{"compound": "Ti4CuAg", "space_group": "No. 65", "method": "EAM (force field)", "remark": "doubtful: it relaxed to a cell whose proportions differ from the given one's by over 8%", "volume [Å³/atom]": 17.0}
{"compound": "MgBeZn2O4", "space_group": "P3m1", "method": "DFT-PBEsol", "volume [Å³/atom]": 10.6}
{"compound": "CsAlSe3", "space_group": "No. 9", "system": "biaxial ε∥ = -0.8%, (001) plane", "method": "B3LYP", "volume [Å³/atom]": 37.4}
{"compound": "In3Al4P4As3", "space_group": "No. 160", "method": "r2SCAN+D4", "volume [Å³/atom]": 23.5}